DFT results

crystal & space group & theory & binding energy of the lowest Q = 0 exciton [eV] & spectral position of the lowest-energy bright exciton [eV] & n at 589 nm including e–h interaction \\
\hline
B$_2$ClBr$_5$ & #6 & G0W0+BSE & 2.904 & 5.556 & 1.682 \\